Task: estimate the r²SCAN+rVV10 result for magnesium in an interstitial position (Mg(i)) in Cd7ZnTe8 in F-43m.
Answer: net cell magnetic moment change ΔM for one added Mg atom 0.00 Bohr magnetons

Q: What does DFT (r2SCAN) give for magnesium in an interstitial position (Mg(i)) in V3Ga2C in P4_132?
A: The net cell magnetic moment change ΔM for one added Mg atom is 0.00 Bohr magnetons.